Computed values

a collision-limit estimate on CCSD(T)//PBE0-D3(BJ) gives the gas-phase reaction SnCl2(py) → SnCl2 + pyridine (py: pyridine) (remark: not checked against measurements) a maximum possible log10 k∞ at 200 °C, k∞ in s⁻¹ of 7.4, a maximum possible log10 k∞ at 300 °C, k∞ in s⁻¹ of 9.3 and a maximum possible log10 k∞ at 400 °C, k∞ in s⁻¹ of 10.6.